Computed values

1. glassy In2O3, In atom (bonded to 4 O and 2 H; to 6 O without the defect; 1.84 Å from the defect) at an O vacancy holding two H (charge 0; as two H on metals; the missing O was bonded to 4 In; nearest metals In at 1.8 Å, In at 2.4 Å, In at 2.5 Å, In at 3.1 Å and In at 3.7 Å): LAK on r²SCAN geometries (remark: such values missed their lab check, which had only other elements; a learned potential made the glass) ¹¹⁵In C_Q -237 MHz
2. isolated neutral K–Te atom pair, lowest electronic state found, spin-unrestricted: scalar-relativistic ωB97M-V (remark: unlike r2SCAN's) 2M_S at R = 0.25 Å 3
3. bare Mo(110), reaction C2H3O* → CH3* + CO* at a full inhibitor layer of acetic acid (bound by AcOH → C2H3O* + O* + ½ H2; 3.9 per nm²), 1.54 nm² cell: transition-state theory on optB88-vdW//r²SCAN+rVV10 (remark: r2SCAN+rVV10 missed its lab check on layers' densities and losses; faster ways of decomposing weren't searched; the product can fall back, so it assumes a further step that takes 1 s; the products may lie far above their lowest places) log10 of the net rate per site in s⁻¹ at 150 °C, for this reaction in the absence of competing ones -11.5, log10 of the net rate per site in s⁻¹ at 250 °C, for this reaction in the absence of competing ones -9.3, log10 of the net rate per site in s⁻¹ at 350 °C, for this reaction in the absence of competing ones -7.8, log10 of the net rate per site in s⁻¹ at 450 °C, for this reaction in the absence of competing ones -6.7
4. interstitial O in a-InGaZnO4 at a reduced density of 5.53 g/cm³: HISS (remark: a learned potential made the glass; not checked against measurements, and a related check on crystals missed) site-to-site standard deviation of the 0/-2 thermodynamic transition level 0.32 eV, RMS deviation of E(0/-2) − EV from its site average 0.38 eV
5. monoclinic ZrO2 in P21/c, Cd on Zr's site, charge 0: r²SCAN (remark: such values missed their lab check, which had only other elements) initial-state chemical shift of the zirconium 3d binding energy for one atom 5.4 Å from the centre of the defect, referenced to the perfect lattice 0.21 eV
6. (101) surface of α-cristobalite SiO2 with a single-silanol density of 4.9 nm⁻², etch step (*O)3SiBr + HCl(g) → (*O)3SiCl + HBr(g) (HCl replacing Br), 1.63 nm² cell: r²SCAN+rVV10 zero-point vibrational energy (ZPVE) correction to the barrier height from the adsorbed state -0.08 eV, ZPE correction to the transition-state energy relative to the separated reactants -0.03 eV, ΔZPE_ads (before reaction) 0.06 eV, vibrational zero-point energy of the separated products relative to that of the separated reactants 0.00 eV
7. clean (0001) face of Al2O3 in the alpha phase, surface Al atom (bonded to 3 O, and to F of the adsorbate; 0.6 Å above the adsorbate-free surface's top heavy atom) beside intact adsorbed WF6, coverage 0.73 per nm²: HSE06 ΔSCF on r²SCAN+rVV10 geometries (remark: its lab check passed, but had no case like this; partly dissociated, with a bond stretched by over 18%; at best metastable, as a reacted form is lower; a bond of the surface opens) ΔBE(Al 2p3/2) vs. the substrate peak 0.86 eV
8. rock-salt MgO, N_O-Na_Mg, charge +3, C1 symmetry, local vibrational mode: the highest of 3: r²SCAN fraction of the mode's kinetic energy localized on the defect's N atom 0.58, normalized kinetic energy distribution (KED) weight in the mode for a neighboring O atom 1.39 Å away from the defect's N 0.22, normalized kinetic energy distribution (KED) weight in the mode for a neighboring O atom 1.40 Å away from the defect's N 0.18, vibration angle of the defect's N atom from a ⟨111⟩ direction 25 degrees
9. the gas-phase dissociative electron attachment e⁻ + TiHF3 → TiF3 + H⁻: B2GP-PLYP-D3(BJ)//ωB97X-D3(BJ) (remark: not checked against measurements) thermodynamic threshold energy at 0 K 1.80 eV
10. the Si vacancy on Ni/Si-terminated fluorite NiSi2(331), ideal cut, lowest-energy termination: r²SCAN (remark: not checked against measurements; which defect holds an off-stoichiometry is unsure; this ideal face wouldn't be stable in equilibrium) effective formation energy with chemical potentials set by the stoichiometric bulk crystal at 300 °C 1.25 eV
11. β-Si3N4(0001) with 6.0 OH and 6.0 NH per nm², carrying the product of O-H* + Ru(tmm)(CO)3 → O-Ru(CO)3(tmm·H)*, reaction Ru(CO)3(tmm·H)* + H2 → RuH(CO)3* + tmm·H2, 1.50 nm² cell: optB88-vdW//r²SCAN+rVV10 (remark: not checked against measurements; the slab has a lower form) activation energy Ea referenced to the adsorbed state 1.30 eV, TS energy relative to separated reactants 1.19 eV, energy of the adsorbed products relative to the separated reactants -0.68 eV, ΔE, separated reactants → separated products 0.64 eV, E_des of the gaseous product 1.32 eV
12. clean (110) surface of tungsten, reaction HfCp(NMe2)3 → C11H22HfN3* + H* (by C-H scission; HfCp(NMe2)3 = (cyclopentadienyl)tris(dimethylamido)hafnium) at a full inhibitor layer of benzenethiol (bound by PhSH → C6H5* + S* + ½ H2; 2.0 per nm²), less one molecule per cell,, 1.48 nm² cell: rev-vdW-DF2//r²SCAN+rVV10 (remark: not checked against measurements) TS energy relative to separated reactants -0.78 eV, activation energy Ea referenced to the adsorbed state 0.65 eV, ΔETS = ETS(with inhibitor) − ETS(without inhibitor), best site on each surface 1.89 eV, energy of the adsorbed products relative to the separated reactants -1.57 eV
13. sp²-bonded amorphous phase of BN, one N2 molecule, at one cell's lowest site, centred 2.8 Å from the nearest atom of the undisturbed glass, closest contact N to B 2.72 Å: r²SCAN+rVV10 (remark: not checked against measurements; the glass is a bond-switching model; for the intact gas, which may also react with the glass) E(host + dissolved gas) − E(host) − E(free gas) -0.14 eV, zero-point energy correction to the solution energy 0.04 eV
14. atomic H adlayer on Si-terminated tetragonal MoSi2(112), 1.24 nm² cell: rev-vdW-DF2 (remark: not checked against measurements) mean reaction energy per adsorbate for forming the adlayer from H2(g), at 0.8 nm⁻² -0.52 eV, mean reaction energy per adsorbate for forming the adlayer from H2(g), at 2.4 nm⁻² -0.47 eV, mean reaction energy per adsorbate for forming the adlayer from H2(g), at 4.8 nm⁻² -0.38 eV, mean reaction energy per adsorbate for forming the adlayer from H2(g), at 7.3 nm⁻² -0.35 eV, mean reaction energy per adsorbate for forming the adlayer from H2(g), at 9.7 nm⁻² -0.34 eV, mean reaction energy per adsorbate for forming the adlayer from H2(g), at 12.1 nm⁻² -0.25 eV
15. HfO2 in Pca21, interstitial Ni: HSE06 (remark: a lower state may be missing; less sure for a partly filled d or f shell; the host's gap may be too narrow; this method missed its lab check) E(+2/+3) - E_VBM 0.71 eV, E_CBM - E(+2/+3) 5.36 eV, E(+1/+2) - E_VBM 2.72 eV, E_CBM - E(+1/+2) 3.35 eV, E(0/+1) - E_VBM 4.41 eV, E_CBM - E(0/+1) 1.67 eV
16. HCl-treated bixbyite Y2O3(111) (bare before treatment, 9.3 HCl/nm² adsorbed), 1.94 nm² cell: r²SCAN+rVV10 (remark: a rebuilt layer, which a real surface needn't reach) mean Bader charge before modification of surface O bonded to 1 H of the added atoms -1.46 e, average Bader charge on surface O atoms with 1 added H, after surface modification -1.37 e, initial mean bond distance to back-bonded Y neighbors, intact bonds, for surface O that takes up 1 added H 2.256 angstrom, mean O–Y back-bond length after modification, intact back bonds of surface O bonded to 1 added H 2.357 angstrom